DFT results

Compound & Symmetry & System & Functional & Remark & Result \\
\hline
nickel monoaluminide & Pm-3m & in tension along [210], other stresses relaxed & PBEsol & the same calculation in r2SCAN missed its lab check; in r2SCAN an instability sets in before the peak & ideal tensile strength (first maximum of the true stress) 24.5 GPa \\
hafnium silicate & I4_1/amd & Al_Si–P_Si center, charge 0, atom: O with 1 P at 1.55 Å and 2 Hf at 2.20 to 2.36 Å, 1.5 Å from the defect & PBEsol ΔSCF on r2SCAN geometries & such values missed their lab check & O 1s core-level shift relative to the perfect crystal 1.07 eV \\
iridium monosilicide & Pnma & vacancy-mediated Ge diffusion, on Si's site, paired with a vacancy of Si, axes b < a < c & r2SCAN & not checked against measurements & solute–vacancy binding energy (positive = attractive) 0.10 eV \\
aluminum nitride & - & O_N–Zr_Al center, charge -1, spin 1/2, about Cs symmetry, nucleus: Zr with 1 O at 2.11 Å and 4 N at 2.11 to 2.80 Å, part of the defect and with the most spin & DD-PBE0 on HSE06 geometries & hardly checked against measurements for such a metal; much of the isotropic part may be the PAW potential's error; the isotropic part is numerically unsure by about 3 MHz; the orbital term is left out, and may be large; the isotropic part lacks core polarization & isotropic ⁹¹Zr HFCC 39.9 MHz \\
TiN(111), with a full layer of NH in the places of the next N & - & surface N atom (bonded to H and 3 Ti, and to Al of the adsorbate; donating an H bond to N; 0.2 Å above the adsorbate-free surface's top heavy atom) beside intact adsorbed AlMe2(OiPr), coverage 1.08 per nm² & r2SCAN ΔSCF on r2SCAN+rVV10 geometries & its lab check passed, but had no case like this; an idealized termination & N 1s BE (vs. EF, one-point calibration to experiment) 397.03 eV; XPS chemical shift of N 1s from the substrate component -0.19 eV; N 1s core-level shift excluding final-state screening, relative to the same line of the substrate -0.83 eV; final-state (screening) contribution to the N 1s binding energy shift from the substrate line 0.64 eV \\
As2Se3 (amorphous) & - & reaction As-Se + HF → As-F + H-Se of one molecule with one As-Se bond, at one 2.41 Å bond picked as typical, with the attacked As bonded to 3 Se, and the leaving Se to 2 As at an angle of 94° to the bond, in the product & r2SCAN+rVV10 & a learned potential made the glass & Bader atomic charge Q of the attacked arsenic centre 0.92 e; Bader charge of the leaving selenium -0.13 e; net Bader charge on the reacting molecule's F -0.72 e; Bader charge on the transferred H atom -0.02 e \\
HfAl2O5 (amorphous) & - & reaction Hf-O + H2 → Hf-H + H-O of one molecule with one Hf-O bond, at one 1.93 Å bond picked for a low transition state, with the attacked Hf bonded to 7 O, and the leaving O to 2 Hf at an angle of 150° to the bond, in the product & r2SCAN+rVV10 & a learned potential made the glass; the attacked bond doesn't fully break & Bader atomic charge Q of the attacked hafnium centre 2.52 e; Bader charge of the leaving oxygen -1.34 e; net atomic charge of the molecule's attacking H from Bader analysis -0.51 e; Bader charge on the transferred H atom 0.66 e \\
zero-bias junction of FE Hf0.5Zr0.5O2(001) (Pca2_1) with O-terminated RuO2(100) on both sides & - & 8 cation planes thick, ordered alloy, rutile RuO2 strained to fit the film, abrupt single-domain model, polarization counted from cubic fluorite, with 1 O removed for each outermost cation at its top interface, polarized toward the top interface & TASK on r2SCAN+rVV10 geometries & not checked against measurements; an electrode reconstructed & E⊥ in the film (normal to the film plane, negative if opposing P) -7.5 MV/cm \\
scandium trialuminide & Pm-3m & L12 structure, in biaxial tension in (110), equal strains in the plane, free along its normal & r2SCAN & past the first instability in r2SCAN & average in-plane true stress at 14% biaxial strain 15.2 GPa; average in-plane true stress at 16% biaxial strain 15.7 GPa; average in-plane true stress at 18% biaxial strain 15.8 GPa; average in-plane true stress at 20% biaxial strain 15.8 GPa; average in-plane true stress at 22% biaxial strain 15.6 GPa; average in-plane true stress at 24% biaxial strain 15.4 GPa \\
bixbyite lanthanum oxide & - & point defect Sn_La, on the 8a site with 6 O neighbours at a mean 2.45 Å & r2SCAN with HSE06 band edges & a further charge may be stable; this method missed its lab check & highest stable charge q 1 e; lowest thermodynamically stable charge state -3 e \\
TiBr adsorbed on the Al(CH3)-precovered Al-terminated Al3Ti(110) surface (5.7 Al(CH3)/nm²) & - & 1.4 nm² cell & rev-vdW-DF2 & this method missed its lab check on clean surfaces; the layer rearranges into a lower form than its reference; the program warned about an electronic state; the search may have missed a lower arrangement of the layer & ΔE_ads relative to the clean surface (positive = weaker adsorption) -0.70 eV \\
amorphous phase of In-Ga-Zn-O with 2:3:1 cation stoichiometry & - & Zn atom (bonded to 5 O; 3.80 Å from the defect) at an O vacancy holding two H (charge 0; as two H on metals; the missing O was bonded to 1 In and 2 Ga; nearest metals Ga at 2.0 Å, In at 2.1 Å, Ga at 2.5 Å, In at 3.0 Å and Ga at 3.4 Å) & r2SCAN & not checked against measurements; a learned potential made the glass; with the core hole its sign may differ & ΔEB(Zn 1s, initial state) with respect to the pristine-film Zn average -0.69 eV; defect-induced initial-state shift in the Zn 1s binding energy of the same atom -0.08 eV \\
ZrSiO4 & I41/amd & vacancy of O next to a vacancy of O, charge -2 & r2SCAN & the vacancy's electrons may be shared out unevenly & partial charge q from Bader analysis of one O atom 3.2 Å away from the defect center, the lower in signed value of 2 types there -1.52 e; Bader charge on a single O atom at 3.2 Å from the defect centre, the higher of 2 distinct values there -1.46 e; net atomic charge from Bader analysis for one O atom 3.3 Å from the center of the defect -1.50 e; O Bader charge averaged over 3 atoms located 3.5 Å from the center of the defect -1.49 e; net atomic charge from Bader analysis for one Zr atom 3.5 Å from the center of the defect 2.45 e; net atomic charge from Bader analysis for one O atom 3.7 Å from the center of the defect -1.45 e \\
gas-phase oxidative addition MoHCp(CO)2 + SiH2Cl2 → MoH2(SiHCl2)Cp(CO)2 & - & - & PW6B95-D3(BJ)//ωB97X-D3(BJ) & the same calculation in ωB97M-V missed its lab check on transition metals' reaction enthalpies; the bond is only partly broken in the product & enthalpy change of the reaction at 298 K -164.2 kJ mol⁻¹ \\
4H-SiC:S (P63mc, 1.56% of Si sites, [S] = 7.6×10²⁰ cm⁻³) & - & periodic array of neutral dopants, site beside 4 C (hexagonal), at the undoped r2SCAN lattice, site symmetry m, no spin-orbit coupling & HSE06 on r2SCAN geometries & not checked against measurements; another form is close in energy, and other methods may prefer it & dopant-induced shift of the lowest CBM sublevel -0.084 eV; CB-edge spectral weight in the lowest split level 23 %; doping-induced shift of the second-lowest level of the split conduction band edge -0.029 eV; unfolding weight of the second CBM sublevel in order of increasing energy 30 %; energy change from undoped to doped crystal for the third-lowest sublevel of the conduction band minimum 0.048 eV; share of spectral weight in the third-lowest sublevel of the split CBM 26 % \\
ScF3(100) (6-fold coordinated site) & - & reaction Sc* + 3 F* + Si(CH3)3(OCH3)(g) → Sc vacancy + ScF2(OCH3)(g) + SiF(CH3)3(g) at a top Sc atom (originally bonded to 6 F), 1.62 nm² cell & HSE06-D3(BJ)//r2SCAN+rVV10 & r2SCAN+rVV10 missed its lab check on which materials etch; includes a rearrangement of the surface; the vacancy's form may be peculiar to r2SCAN+rVV10 & overall reaction energy, normalised to the number of atoms removed 5.02 eV \\
SiHCl3* scission to SiHCl2* + Cl* on Si-terminated RhSi (011) (MnP structure type, axis convention b < a < c) precovered by 10.1 F nm⁻² & - & 1.58 nm² cell & r2SCAN+rVV10//rev-vdW-DF2 & the same calculation in rev-vdW-DF2 missed its lab check on clean surfaces' barriers; the layer has a lower arrangement that the search missed; the surface itself rearranges; counts from the reactant's rearranged layer; the top may be too high, as its layer is in a higher form than the reactant's; may include a further rebuilding of the surface; the clean surface's value is doubtful; it binds differently on the clean surface & ΔEa,app (covered − clean), with gas-phase reference states 1.79 eV \\
a-Ga-Zn-O (cation ratio Ga:Zn = 1:1) & - & Ga atom (bonded to 4 O; 3.32 Å from the defect) at an O vacancy holding one H (charge +1; as H on metal; the missing O was bonded to 2 Ga and 1 Zn; nearest metals Ga at 1.8 Å, Ga at 2.7 Å, Zn at 3.0 Å, Zn at 3.5 Å and Ga at 3.6 Å) & r2SCAN & such values missed their lab check; a learned potential made the glass & gallium-71 quadrupolar coupling C_Q 26.7 MHz; asymmetry ηQ of the quadrupole coupling tensor 0.67 \\
amorphous In-Zn oxide (In:Zn = 2:1) & - & In atom (with a share of the trapped electrons; neighbours O at 2.04, 2.19 and 2.51 Å; nearest metal In at 2.88 Å; 2.97 Å from the defect) at an O vacancy holding one H (charge -1; as H on metal; the missing O was bonded to 3 In; nearest metals In at 1.8 Å, In at 2.0 Å, In at 3.0 Å, In at 3.5 Å and Zn at 3.5 Å) & r2SCAN & not checked against measurements; a learned potential made the glass; it may ionize in a larger cell; metals trap two of the electrons, and in HSE06 such forms are almost never as stable as charge +1; includes a lasting rearrangement of the glass; without the cell's charged background, about 0.2 eV higher per unit of positive charge; with the core hole its sign may differ & ΔEB(In 1s, initial state) with respect to the pristine-film In average 0.30 eV; defect-induced initial-state shift in the In 1s binding energy of the same atom 0.45 eV \\
silicon & - & substitutional Au atom neighboring an interstitial vanadium atom, charge +2, spin 1, about C2v symmetry, nucleus: Si with 4 Si at 2.35 to 2.41 Å and 1 V at 2.75 Å, 2.75 Å from the atom with the most spin & DD-PBE0 on HSE06 geometries & the isotropic part lacks core polarization & isotropic ²⁹Si hyperfine parameter A_iso 0.03 MHz; anisotropic part b of the silicon-29 hyperfine interaction (where A∥ = a + 2b) -5.01 MHz \\
Rh_i in Si-rich a-SiN:H with 13 at.% H & - & charge +3, Fermi level at mid-gap, mean over cells' lowest sites & DD-PBE0 on r2SCAN geometries & not checked against measurements; the glass is a bond-switching model & E_sol (ref. free Rh atom) -0.35 eV \\
bare amorphous InGaZnO4 & - & N atom (bonded to 2 C and Hf) of intact adsorbed HfCp(NMe2)3, coverage 0.86 per nm² & r2SCAN ΔSCF on r2SCAN+rVV10 geometries & not checked against measurements; one small patch, and a learned potential made the glass & N 1s CLS referenced to N bonded to 2 C and Hf in free CpHf(NMe2)3, average of 3 like atoms 0.39 eV; initial-state effect on the N 1s CLBE shift, referenced to N bonded to 2 C and Hf in HfCp(NMe2)3 vapor, mean over 3 such atoms 1.43 eV; final-state (screening) part of the N 1s shift relative to N bonded to 2 C and Hf in gaseous HfCp(NMe2)3, a mean over 3 such atoms -1.04 eV \\
aqueous cleavage of the Hf-O bond of Hf(OH)3-OAl(OH)2(H2O) (a cluster model of doped or mixed HfO2) by water & - & 3 further explicit waters, in pure water, hydrolysis & B3LYP-D4/C-PCM & this method missed its lab check; the metal has fewer neighbors than in many solids, so may react far more easily than its film; the metal may hold too few waters; ωB97M-V's barriers on metals are below measured ones; forms with a further bridge, which can be much lower, were left out & free energy rise between the two structures that determine the ωB97M-V barrier (25 °C) 59.6 kJ mol⁻¹ \\
(100)-(2×1) Si0.5Ge0.5 with one Cl on each dimer atom & - & etch step (*Ge)2(*SiCl)GeCl → the surface without it + GeCl2(g) (GeCl2 leaving, with its neighbour's Cl), at a site where one Ge atom starts bonded to Cl at 2.16, Ge at 2.44, Ge at 2.45, Si at 2.47 Å, 1.22 nm² cell & HSE06-D3(BJ)//r2SCAN+rVV10 & r2SCAN+rVV10 missed its lab check on barriers; for the first to leave a perfect terrace; no saddle was found; one random arrangement of the alloy & activation energy 4.97 eV \\
(111)-oriented CoSi2 with a bare surface ending in the atomic planes Si, Co, Si & - & I atom (in HfI3; bonded to Hf) of reacted HfI4 (split into HfI3 (on Co and Si) and I (on Co and Si)), coverage 0.91 per nm² & RPBE ΔSCF on r2SCAN+rVV10 geometries & its lab check passed, but had no case like this; other products may be lower & I 3d5/2 BE (vs. EF, one-point calibration to experiment) 619.00 eV \\
restructured bare (001) surface of monoclinic ZrO2 following uptake of 5.6 HBr per nm² & - & removal of one surface atom as ZrBr4(g), 1.07 nm² cell & rev-vdW-DF2//r2SCAN+rVV10 & not checked against measurements; a rebuilt layer, which a real surface needn't reach; an upper bound & lowest-energy removal cost among the sites examined, any ligands taken off the surface 3.33 eV \\
H_i close to the Ge(001)–HfO2 boundary & - & 5.3 Å into the Ge from interface 2, the lower (001) face of Ge against HfO2, bonded to 2 Ge at charge +1, bonded to 1 Ge at charge -1 & HSE06 & one site in one model & total spin moment in charge state -1 0.00 μB; d(H–Ge), shortest bond of the H atom, q = -1 1.649 Å; IAO-based partial atomic charge on H at total charge -1 -0.17 e \\
diffusion of the pair of substitutional S and a vacancy on Si sites along the coincidence interface of tetragonal MoSi2(110) with Ta-terminated WC-type TaN(0001) & - & matched at 4:9 surface cells, rotated by 0.1°, TaN strained by 2.8% and 2.5% & PBEsol & the same calculation in r2SCAN missed its lab check; an idealized interface & segregation energy relative to the same defect in bulk MoSi2 (negative = favourable) -1.93 eV \\
elementary step MoBr4(ads) + H(ads) → MoBr3(ads) + HBr(ads) on tetragonal MoSi2(110) (Mo/Si termination) & - & - & harmonic transition-state theory on r2SCAN+rVV10//rev-vdW-DF2 & the same calculation in rev-vdW-DF2 missed its lab check on barriers; the saddle is only one stage's, and another may be higher; DFT didn't follow the whole path; the saddle is mainly another motion than the bond's breaking & common logarithm of the rate constant of the forward reaction in s⁻¹ per site, at 200 °C and unit coverages -7.9; common logarithm of the rate constant of the forward reaction in s⁻¹ per site, at 300 °C and unit coverages -4.2; common logarithm of the rate constant of the forward reaction in s⁻¹ per site, at 400 °C and unit coverages -1.6; log10 of the reverse rate coefficient in s⁻¹ per surface site at 300 °C, for unit coverages of the reacting species 11.0 \\
ordered Ga0.25Al0.75P & P-43m & point defect Si_i, an ordered alloy & r2SCAN with HSE06 band edges & a lower state may be missing; such peaks were too low in GaN & PL peak position for radiative hole capture by the 0 charge state 0.90 eV \\
a shorted capacitor of polar (Pca21) Hf0.5Zr0.5O2 (001) between Ni(001) electrodes & - & 10 cation planes thick, ordered alloy, fcc Ni strained to fit the film, abrupt single-domain model, polarization counted from cubic fluorite, planes counted from the interface that the polarization points away from & r2SCAN+rVV10 & not checked against measurements & local density of states at the Fermi energy in cation plane 1 0.038 per eV per cation; local density of states at the Fermi energy in cation plane 2 0.0022 per eV per cation; local density of states at the Fermi energy in cation plane 3 0.00013 per eV per cation; local density of states at the Fermi energy in cation plane 4 1.1e-05 per eV per cation; local density of states at the Fermi energy in cation plane 5 1.1e-06 per eV per cation; local density of states at the Fermi energy in cation plane 6 1.9e-06 per eV per cation \\
Dy2O3 & Ia-3 & interstitial Pt, with the pure elements as reservoirs & HSE06 & a lower state may be missing; a hybrid suits this metal reservoir poorly; the guest's 4f shell is frozen; not checked against measurements & formation energy with the Fermi level at midgap 4.14 eV; favored charge state for the Fermi level at the gap center 0.00 e; energy of formation for net charge +4 with the electron chemical potential at the VBM -3.65 eV; energy of formation for net charge +3 with the electron chemical potential at the VBM -2.23 eV; energy of formation for net charge +2 with the electron chemical potential at the VBM -0.79 eV; energy of formation for net charge 0 with the electron chemical potential at the VBM 4.14 eV \\